Task: estimate the rVV10 result for HfS2 (#186).
Answer: atomic volume 23 A^3/atom

Q: What does r²SCAN give for VWN2 (#189) (remark: doubtful: the cell and its end members may not have kept one structure)?
A: The mixing energy relative to WN and VN in the P-6m2 structure is -103.7 meV atom⁻¹.

Q: What does HSE12s give for Ag (Fm-3m) (-2% uniaxial strain along [110])?
A: The DOS within ~0.2 eV of EF is 0.233 states/eV per atom and the Fermi-surface average of vF is 16.23 10⁵ m/s.

Q: What does r²SCAN give for ZrAuIn (F-43m)?
A: The theoretical density is 9.884 g/cm^3, the mean nearest-neighbour (NN) spacing is 2.802 angstrom, the unit-cell parameter a is 6.470 angstrom and the average Zr-site bond length (4 nearest neighbors) is 2.802 angstrom.

Task: estimate the GFN1-xTB (tight binding) result for GaAl4P5 (I-4m2).
Answer: atomic volume 22 A^3/atom

Q: What does SevenNet-0 (machine-learned potential) give for Ti2NbPt (Fm-3m)?
A: The lowest zone-centre optic mode frequency (negative when imaginary) is 88.96 cm-1.

Q: What does PBEsol give for ordered Cs0.25Rb0.75CaAs0.5Sb0.5 (#107)?
A: The CBM effective mass is 0.22 m₀.

Q: What does r²SCAN give for Ba2CdIn2O6 (#12)?
A: The E_form is -1.8 eV per atom.

Task: estimate the r²SCAN result for MgPd2Ga (#123) (remark: doubtful: it relaxed to a cell whose proportions differ from the given one's by over 8%).
Answer: Debye temperature (elastic) 273.0 K

Task: estimate the r2SCAN+rVV10 result for Ti2Rh4Ni2B (#139).
Answer: DOS within ~0.2 eV of EF 0.632 states/eV per atom

Task: estimate the SevenNet-0 (machine-learned potential) result for HfTi2SnC4 (#156).
Answer: elastic tensor component C44 45.11 GPa, isotropic Poisson ratio (VRH) 0.372, vL (polycrystal) 5.464 km/s, vt (polycrystal) 2.469 km/s and Debye temperature (elastic) 339.8 K

Task: estimate the SOGGA result for Sr3MgN (#221).
Answer: lowest zone-centre optic mode frequency (negative when imaginary) 89.35 cm-1

Q: What does HSE06 give for La2Pd3Ge (R-3m)?
A: The lowest zone-centre optic mode frequency (negative when imaginary) is 63.69 cm-1.

Experimentally, BaO (Fm-3m) has a band gap of 3.9 eV.
Task: estimate the HSE06 result for NiAs-type BaO (#194).
Answer: calculated band gap 3.8 eV

Task: estimate the HISS result for PtZn3 (P4/mmm).
Answer: lowest zone-centre optic mode frequency (negative when imaginary) 90.19 cm-1

Q: What does PET-OMat-S (machine-learned potential) give for CoPd7 (#225)?
A: The polycrystalline shear modulus in the Voigt-Reuss-Hill approximation is 52.17 GPa, the Young's modulus (Voigt–Reuss–Hill average) is 140.9 GPa, the elastic tensor component C11 is 192.9 GPa, the elastic tensor component C12 is 138.6 GPa, the elastic tensor component C44 is 80.60 GPa and the isotropic Poisson ratio (VRH) is 0.350.

Q: What does r²SCAN give for Zn4S3Se (I4/mmm)?
A: The theoretical density is 5.374 g/cm^3, the mean nearest-neighbour (NN) spacing is 2.529 angstrom, the unit-cell parameter a is 5.132 angstrom, the unit-cell parameter c is 10.25 angstrom and the average Zn-site bond length (6 nearest neighbors) is 2.565 angstrom.

Task: estimate the PET-MAD-S 1.6 (machine-learned potential) result for KRb2Nb3O9 (#156).
Answer: polycrystalline shear modulus in the Voigt-Reuss-Hill approximation 31.33 GPa, Young's modulus (Voigt–Reuss–Hill average) 84.71 GPa, highest Γ-point phonon frequency of the simulation cell 819.7 cm-1, mixing energy relative to KNbO3 and RbNbO3 in the R3m structure 1.966 meV atom⁻¹, isotropic Poisson ratio (VRH) 0.352 and vL (polycrystal) 5.151 km/s

Q: What does PBEsol+D3(BJ) give for Ca3W2O9 (#166)?
A: The E_form is -2.7 eV per atom.

Task: estimate the r²SCAN result for Pt3Au2 (#166) ([11-20]–[0001] shear strain: +4.5%) (remark: without LO-TO splitting).
Answer: ω_max(Γ) 168 cm-1

Task: estimate the r²SCAN result for GaAlBAs3 (P3m1) (remark: doubtful: two programs disagree under PBEsol).
Answer: c-axis phonon thermal conductivity κph at T = 300 K 23.85 W m-1 K-1

Q: What does PET-OMat-S+D3(BJ) (machine-learned potential) give for ordered Hg0.2Zn0.8S0.6Te0.4 (#44)?
A: The incompressibility is 59 GPa.

Q: What does PBEsol give for MgSe (#160) (under uniaxial strain of +1.6% in the [1-100] direction, other dimensions fixed)?
A: The strain energy per atom is 1.388 meV atom⁻¹ and the uniaxial stress (+ tensile, − compressive) is 1.106 GPa.

As measured, La2O3 (P-3m1) has a band gap of 5.4 eV.
Q: What does MS2 give for La2O3 (R-3c)?
A: The calculated band gap is 4.0 eV.